First-principles data

r²SCAN predicts that Ga2Rh2Ba (space group I4/mmm) has a formation energy from the elements of -0.71 eV per atom.

optB86b-vdW predicts that indium oxyhydroxide (space group Pmn21) has a density of 6.04 g/cc and a formation energy with respect to competing phases of -10 meV per atom. Experimentally, it has a density of 6.25 g/cm³ (X-ray density).

r2SCAN+U gives Mn2CaCl6 (space group Pnnm) a highest magnetic moment on any atom of 4.51 Bohr magnetons, a magnetisation μ0M of 0.00 T and a min(E_non-FM) − EFM of -16 meV per magnetic atom.

r2SCAN+rVV10 gives NdP3O9·3H2O (space group P-6) (remark: 4f levels left out) a calculated minimum direct energy gap of 6.42 eV.